- K2LiScCl6 (space group P21/c): r2SCAN+rVV10 electron DOS effective mass 9.3 mₑ, effective density of states for electrons at T = 300 K 7.1e+20 per cm³, energy separation between the two lowest conduction bands 0.00 eV, hole mass 3.1 mₑ, density of states effective mass of holes 8.1 mₑ, 300 K effective density of valence-band states NV 5.8e+20 per cm³
- lanthanum gallium bromide (LaGa2Br5) (space group C2/c): r2SCAN+rVV10 electron DOS effective mass 1.5 mₑ, effective density of states for electrons at T = 300 K 4.5e+19 per cm³, energy separation between the two lowest conduction bands 0.09 eV, hole mass 1.2 mₑ, density of states effective mass of holes 2.7 mₑ, 300 K effective density of valence-band states NV 1.1e+20 per cm³
- zinc indium selenide (space group R3m): r2SCAN+rVV10 electron DOS effective mass 0.095 mₑ, effective density of states for electrons at T = 300 K 7.3e+17 per cm³, energy separation between the two lowest conduction bands 1.35 eV, hole mass 0.75 mₑ, density of states effective mass of holes 2.2 mₑ, 300 K effective density of valence-band states NV 8e+19 per cm³
- lithium thulium yttrium sulfide (Li4Tm3YS8) (space group R-3m): DFT-r2SCAN electron DOS effective mass 1.0 mₑ, effective density of states for electrons at T = 300 K 2.6e+19 per cm³, energy separation between the two lowest conduction bands 0.00 eV, hole mass 0.96 mₑ, density of states effective mass of holes 2.8 mₑ, 300 K effective density of valence-band states NV 1.2e+20 per cm³
- SrCaZnBi2 intermetallic (space group Cmc21): r2SCAN+rVV10 electron DOS effective mass 0.43 mₑ, effective density of states for electrons at T = 300 K 7e+18 per cm³, energy separation between the two lowest conduction bands 0.58 eV, hole mass 0.25 mₑ, density of states effective mass of holes 0.50 mₑ, 300 K effective density of valence-band states NV 9e+18 per cm³
- K2CdNp3O12 (space group C2/m): DFT-r2SCAN electron DOS effective mass 30 mₑ, effective density of states for electrons at T = 300 K 4.2e+21 per cm³, gap to the next-higher conduction band in the same spin channel 0.00 eV, density of states effective mass of holes 23 mₑ, 300 K effective density of valence-band states NV 2.8e+21 per cm³, VB1–VB2 splitting in the spin channel of the VBM 0.51 eV
- C4H16Fe3N4Se4 (space group C2/c): r2SCAN+rVV10 electron DOS effective mass 7.5 mₑ, effective density of states for electrons at T = 300 K 5.2e+20 per cm³, gap to the next-higher conduction band in the same spin channel 0.00 eV, density of states effective mass of holes 20 mₑ, 300 K effective density of valence-band states NV 2.2e+21 per cm³, VB1–VB2 splitting in the spin channel of the VBM 0.00 eV
- argyrodite-type Ag8TiS6: DFT-r2SCAN electron DOS effective mass 0.28 mₑ, effective density of states for electrons at T = 300 K 3.7e+18 per cm³, energy separation between the two lowest conduction bands 0.53 eV, hole mass 3.5 mₑ, density of states effective mass of holes 5.4 mₑ, 300 K effective density of valence-band states NV 3.1e+20 per cm³
- rubidium copper neptunium fluoride (Rb2Cu3NpF12) (space group C2): r2SCAN+rVV10 electron DOS effective mass 7.8 mₑ, effective density of states for electrons at T = 300 K 5.5e+20 per cm³, gap to the next-higher conduction band in the same spin channel 0.18 eV, density of states effective mass of holes 20 mₑ, 300 K effective density of valence-band states NV 2.3e+21 per cm³, VB1–VB2 splitting in the spin channel of the VBM 0.11 eV
- sodium calcium plutonium sulfide (Na2Ca3PuS6) (space group C2/m): DFT-r2SCAN electron DOS effective mass 5.8 mₑ, effective density of states for electrons at T = 300 K 3.5e+20 per cm³, gap to the next-higher conduction band in the same spin channel 0.26 eV, separation between Ec↑ and Ec↓ 1.18 eV, hole mass 1.3 mₑ, density of states effective mass of holes 0.87 mₑ
- BaSrF4 (space group R-3m): DFT-r2SCAN electron DOS effective mass 0.52 mₑ, effective density of states for electrons at T = 300 K 9.3e+18 per cm³, energy separation between the two lowest conduction bands 2.09 eV, hole mass 18 mₑ, density of states effective mass of holes 34 mₑ, 300 K effective density of valence-band states NV 5e+21 per cm³
- cesium lutetium niobium chloride (CsLuNb6Cl18) (space group P-31c): DFT-r2SCAN electron DOS effective mass 13 mₑ, effective density of states for electrons at T = 300 K 1.2e+21 per cm³, energy separation between the two lowest conduction bands 0.00 eV, hole mass 3.0 mₑ, density of states effective mass of holes 5.4 mₑ, 300 K effective density of valence-band states NV 3.1e+20 per cm³
- glaserite-type K3HoV2O8: DFT-r2SCAN electron DOS effective mass 2.8 mₑ, effective density of states for electrons at T = 300 K 1.2e+20 per cm³, energy separation between the two lowest conduction bands 0.00 eV, hole mass 3.3 mₑ, density of states effective mass of holes 9.5 mₑ, 300 K effective density of valence-band states NV 7.3e+20 per cm³
- B2 Ge1 O6 Sr1 (space group R-3): DFT-r2SCAN electron DOS effective mass 1.9 mₑ, effective density of states for electrons at T = 300 K 6.5e+19 per cm³, energy separation between the two lowest conduction bands 1.77 eV, hole mass 4.3 mₑ, density of states effective mass of holes 13 mₑ, 300 K effective density of valence-band states NV 1.1e+21 per cm³
- spinel magnesium indium selenide: r2SCAN+rVV10 electron DOS effective mass 0.80 mₑ, effective density of states for electrons at T = 300 K 1.8e+19 per cm³, energy separation between the two lowest conduction bands 0.00 eV, hole mass 1.5 mₑ, density of states effective mass of holes 6.7 mₑ, 300 K effective density of valence-band states NV 4.4e+20 per cm³
- lithium silver palladium fluoride (LiAgPdF6) (space group P-31c): DFT-r2SCAN electron DOS effective mass 14 mₑ, effective density of states for electrons at T = 300 K 1.4e+21 per cm³, energy separation between the two lowest conduction bands 0.00 eV, hole mass 3.4 mₑ, density of states effective mass of holes 13 mₑ, 300 K effective density of valence-band states NV 1.2e+21 per cm³